When a nitrogen–vacancy defect pair (NSi–VSi) in Si (lowest-energy structure taken separately for each charge) is calculated with DFT-HSE06 (remark: it may have changed its form), the change in defect formation energy at -2% biaxial strain in the (001) plane, most favorable orientation, charge state +1, Fermi level at the VBM is -631 meV and the change in defect formation energy at -1% strain under uniaxial stress along [110] for charge state +1, most favorable orientation, Fermi level at the VBM is -214 meV.